{"compound": "the Σ11 (110)/(-7 -7 12)[1-10] asymmetric tilt grain boundary in bcc W", "method": "RPBE", "remark": "not checked against measurements", "work of separation [J/m²]": 3.96}
{"compound": "Σ5 [001] (670)/(9-20) asymmetrical tilt grain boundary in face-centered cubic iridium", "method": "DFT (PBEsol)", "remark": "not checked against measurements", "work of separation [J/m²]": 5.12}
{"compound": "the Σ73 (981)[-111] symmetric tilt grain boundary in bcc Mo", "method": "RPBE", "remark": "not checked against measurements", "work of separation [J/m²]": 4.12}
{"compound": "Σ43 (335)[1-10] symmetric tilt grain boundary in fcc Al", "method": "DFT (PBEsol)", "remark": "not checked against measurements", "work of separation [J/m²]": 1.72}
{"compound": "the Σ67 (972)[-111] symmetric tilt grain boundary in fcc Cu", "method": "DFT (PBEsol)", "remark": "not checked against measurements", "work of separation [J/m²]": 3.02}
{"compound": "the Σ77 (8-23)[11-2] symmetric tilt grain boundary in CsCl-type RhAl", "method": "r2SCAN meta-GGA", "remark": "not checked against measurements", "work of separation [J/m²]": 3.24}
{"compound": "CsCl-structured RuAl(110) on both sides of 12.7 Cl atoms per square nanometre", "system": "stack given from the bottom upwards, close-packed rows aligned", "method": "RPBE", "remark": "the same calculation in r2SCAN missed its lab check; an idealized interface; a small or negative work is unsure", "work of separation (at the weakest cut) [J/m²]": -0.03}
{"compound": "Σ5 (001) twist grain boundary in fcc Au", "method": "DFT (PBEsol)", "remark": "not checked against measurements", "work of separation [J/m²]": 1.96}
{"compound": "Σ29(730) symmetric tilt grain boundary about the [001] axis in fcc Rh", "method": "RPBE", "remark": "not checked against measurements", "work of separation [J/m²]": 3.11}
{"compound": "Σ29 (423)[11-2] symmetric tilt grain boundary in diamond-cubic Ge", "method": "HSE06 hybrid DFT", "remark": "not checked against measurements; a lower structure may exist; the work of separation may be too high; may not be converged; may depend on the cell's size", "work of separation [J/m²]": 1.74}
{"compound": "Σ51 (551)[1-10] symmetric tilt grain boundary in CsCl-type NiAl", "method": "r2SCAN meta-GGA", "remark": "not checked against measurements; the cut leaves faces that lie above the crystal's plain ones; may depend on the cell's size", "work of separation [J/m²]": 2.79}
{"compound": "(43-73) twin boundary of hexagonal close-packed Ru", "method": "DFT (PBEsol)", "remark": "not checked against measurements; a lower structure may exist; may depend on the cell's size", "work of separation [J/m²]": 5.56}